formula  case  method  remark  transition-state level on the energy profile, with the gas-phase reactant as zero [eV]
conversion of adsorbed CH₃CH(CH₃)OH to adsorbed CH₃CH(CH₂)OH plus adsorbed hydrogen on Ru(0001) covered beforehand by 1.3 DMPD per nm²  1.59 nm² cell, dmpd: 2,4-dimethylpentadienyl  optB88-vdW//rev-vdW-DF2  the same calculation in rev-vdW-DF2 missed its lab check on clean surfaces' barriers; any barrier to entering the layer is left out  -0.05
HCOOH(ads) → COOH(ads) + H(ads) on acetylacetonate-covered Mo(321) (1.8 ligands/nm²)  1.67 nm² cell, acac: acetylacetonate  rev-vdW-DF2  this method missed its lab check on clean surfaces' barriers; the layer has a lower arrangement that the search missed; any barrier to entering the layer is left out  -1.53